{"compound": "CaSiGe", "space_group": "R3m, no. 160", "system": "Sb substituting for Ge, with 12.5% antimony", "method": "r2SCAN", "mean density of states in a window of roughly ±0.4 eV centred on EF [states/eV per atom]": 0.288}
{"compound": "Hf3S5Se", "space_group": "R3, no. 146", "system": "2D form, 2-layer slab", "method": "PBEsol", "EA [eV]": 5.18}
{"compound": "Ga3P2As", "space_group": "Imm2", "system": "(010) surface, 5.9 Å film", "method": "revPBE", "EA [eV]": 4.65}
{"compound": "trigonal tellurium", "system": "(10-11) slab, 18.9 Å slab", "method": "PBE", "average nearest-neighbor distance [Å]": 2.866, "distance between the top and bottom atomic planes of the slab [Å]": 16.52, "smallest interatomic separation [Å]": 2.796}
{"compound": "Hf5C2N3", "space_group": "R-3m, no. 166", "system": "(100) slab, 5.6 Å slab", "method": "PBEsol", "work function [eV]": 4.63}
{"compound": "hexagonal close-packed lutetium", "system": "(11-20) slab, 10.4 Å slab", "method": "r2SCAN", "work function [eV]": 3.18, "measured": "Lu (P63/mmc): work function = 3.14 eV (thermionic)"}
{"compound": "ordered In0.5Al0.5As0.5Sb0.5", "space_group": "P3m1, no. 156", "method": "PBEsol", "lattice parameter a [Å]": 4.318, "unit-cell edge length c [Å]": 7.083}
{"compound": "Ag5Pb2O6", "space_group": "P-31m", "system": "neutral Pb vacancy, 26-atom cell, from the pure elements", "method": "LDA", "remark": "doubtful: it includes the strain energy of another functional's geometry", "E_form [eV]": 6.00}
{"compound": "CuAu-ordered AlGaAs2", "space_group": "P-4m2", "method": "GFN1-xTB (tight binding)", "B0 [GPa]": 63}
{"compound": "Ga3Se2S", "system": "sheet", "method": "r2SCAN", "valence band maximum below the vacuum level [eV]": 6.25}
{"compound": "Li2H2SeO5", "space_group": "P21", "system": "N substituting for O (site 3 of 5), 10% N", "method": "HSE06@PBE", "calculated E_gap (HOMO-LUMO) [eV]": 2.878, "total spin magnetic moment of the cell [μB]": 1, "highest spin moment of any atom [μB]": 0.292}
{"compound": "FeCo5", "space_group": "P2/m, no. 10", "method": "PBEsol", "smallest interatomic separation [Å]": 2.437}